Computed values

Formula	Space group	Method	Bulk modulus B$_{0}$ [GPa]
Mg$_{4}$YCu$_{2}$	R$\bar{3}$m, no. 166	GGA-PBEsol	56
CaPtSn	P$\bar{6}$2m, no. 189	PET-OMat-S (machine-learned potential)	78
Hf$_{3}$BSe$_{3}$	P2$_{1}$/m, no. 11	GGA-PBEsol	84
Y$_{2}$GaSi$_{2}$	Immm, no. 71	GGA-PBEsol	90
Cd$_{3}$ZnSTe$_{3}$	R3m, no. 160	Stillinger-Weber (force field)	49
CaMg$_{2}$CdTe$_{3}$Se	Immm, no. 71	PET-MAD-S 1.6 (machine-learned potential)	48
RbTlIn$_{2}$Cl$_{4}$	P2/m, no. 10	HSE06 hybrid DFT	18
VPdAu	I4mm, no. 107	r2SCAN meta-GGA	185
RhPd$_{3}$As$_{8}$	R$\bar{3}$, no. 148	GGA-PBEsol	135
Mg$_{3}$Rh$_{2}$NiIn$_{3}$	P$\bar{6}$2m, no. 189	SevenNet-l3i5 (machine-learned potential)	91
MgYIr$_{4}$	F$\bar{4}$3m, no. 216	SevenNet-l3i5 (machine-learned potential)	196
Hf6CuAs2	P-62m	GGA-PBEsol	143
SrNi$_{2}$Si$_{2}$N	I4/mmm, no. 139	PET-OMat-S (machine-learned potential)	123
Ta$_{7}$Ir$_{6}$	R$\bar{3}$m, no. 166	PET-OMat-S (machine-learned potential)	261
Ir$_{2}$Al$_{8}$Ge	C2/m, no. 12	MACE-MPA-0 (machine-learned potential)	148
MgLi$_{2}$SiS$_{4}$	I$\bar{4}$2m, no. 121	r2SCAN meta-GGA	47
CaScSe$_{2}$	P4/nmm, no. 129	GGA-PBEsol	67
Co$_{2}$Os$_{2}$Ga	Cm, no. 8	MACE-MPA-0 (machine-learned potential)	197
Co2PtNi3	R-3m	PET-OMat-S (machine-learned potential)	197
SiGe5O12	Cm	rigid-ion Morse (force field)	40
HfZrPt$_{2}$	P4mm, no. 99	GGA-PBEsol	125
Nb$_{2}$WMo	Fm$\bar{3}$m, no. 225	GGA-PBEsol	242
Pb$_{4}$Sn$_{2}$S$_{3}$Se$_{3}$	Cm, no. 8	GGA-PBEsol	49
NaPb$_{4}$B$_{3}$N$_{6}$	Im$\bar{3}$m, no. 229	HSE06 hybrid DFT	81